DFT results

r2SCAN on PBEsol geometries predicts that Sc on Nb's site at the 1/2⟨111⟩ edge dislocation in niobium [Im-3m] (slip vector 1/2⟨111⟩ on (110), line sense along ⟨112⟩, one defect per 8.0 Å of dislocation length) (remark: this method missed its lab check in other metals) has a binding energy to the dislocation (positive if they attract) of 0.63 eV. r2SCAN+rVV10 predicts that the band of the bend of CH bonded to two C and Ru (mixed with the C-C stretch of CH bonded to two C and Ru; the 3rd highest in wavenumber of 6 such; 2 modes per cell) at the reacting site after the step RuCp2 → Ru(C5H5)* + C5H5* on bare Ir(111) surface (cell area 1.0 nm²) (remark: such values missed their lab check in r2SCAN+rVV10; the product may have lower forms) has a harmonic wavenumber (intensity-weighted mean) of 1074 cm-1 and a harmonic wavenumber with D in place of H of 818 cm-1. r2SCAN on HSE06 geometries predicts that S incorporated on the O sublattice in alpha-aluminum oxide [R-3c] (charge +1, spin 1/2, about C2 symmetry, nucleus: Al with 5 O at 1.77 to 2.09 Å and 1 S at 2.28 Å, 2.28 Å from the atom with the most spin, mean of 2 alike) (remark: this charge is never the stable one) has a quadrupole coupling eQVzz/h of ²⁷Al of -7.17 MHz and a net spin on the atom (in its Voronoi cell) of 0.014 electrons. DFT-r2SCAN predicts that an O atom (bonded to 2 Ga and 1 Zn; 3.43 Å from the defect) at an O vacancy with one H 2.4 Å away (charge -1; as H on metal; the missing O was bonded to 2 Ga and 1 Zn; the metals nearest to the vacant site are Ga at 1.5 Å, Zn at 1.7 Å, Ga at 2.1 Å, Ga at 2.6 Å and Ga at 2.9 Å) in non-crystalline Ga-Zn oxide of metal composition Ga:Zn = 5:1 (remark: not checked against measurements; a learned potential made the glass; metals trap two of the electrons; without the cell's charged background, about 0.2 eV higher per unit of positive charge; with the core hole its sign may differ) has an initial-state O 1s binding-energy shift (relative to its element's mean in the defect-free film) of 0.03 eV and an initial-state O 1s binding-energy shift (relative to the same atom without the defect) of 0.12 eV. r2SCAN+rVV10 gives (0001)-oriented wurtzite ZnO between short-circuited zirconium-terminated ZrN(111) electrodes (thickness 8 cation planes, NaCl-type ZrN strained to the film, monodomain) (remark: not checked against measurements; an interface reacted; sensitive to the k-mesh; a band edge is near the Fermi level in r2SCAN+rVV10, so carriers may spill into the film) an electric displacement field in the film's middle of 84.6 μC/cm². ωB97M-V/SMD//B3LYP-D4 gives aqueous SiF3-CH2Si(OH)3 (before any attack on the bond shown by the dash) a Si-C Wiberg bond order (bond to the leaving group) of 0.82, an intrinsic atomic orbital charge on the central Si of 2.04 e, an intrinsic atomic orbital charge on the leaving C of -1.23 e, a HOMO energy of -11.452 eV and a LUMO energy (may be a diffuse state) of 0.594 eV. r2SCAN on HSE06 geometries gives W incorporated on the Hf sublattice paired with a native O interstitial in ordered Hf0.5Zr0.5O2 [Pc] (polar orthorhombic phase, Hf and Zr in alternate (001) planes, charge -1, spin 1/2, about C1 symmetry, nucleus: O with 1 W at 1.97 Å, 1 Hf at 2.07 Å and 1 Zr at 2.28 Å, 1.97 Å from the atom with the most spin) a quadrupole coupling eQVzz/h of ¹⁷O of -2.33 MHz and a net spin on the atom (in its Voronoi cell) of 0.042 electrons. r2SCAN+rVV10 predicts that the reaction Ge-O + HBr → Ge-Br + H-O of one molecule with one Ge-O bond in a-GeO2 (attack on Ge bonded to 4 O, cleaving one 1.74 Å bond to O that bridges 2 Ge at 136°, site chosen for low product energy) (remark: a learned potential made the glass; the attacked bond doesn't fully break) has a zero-point correction to the transition-state energy (relative to the free gas and the empty glass) of 0.00 eV and a zero-point correction to the reaction energy (from the free gas and the empty glass) of 0.15 eV.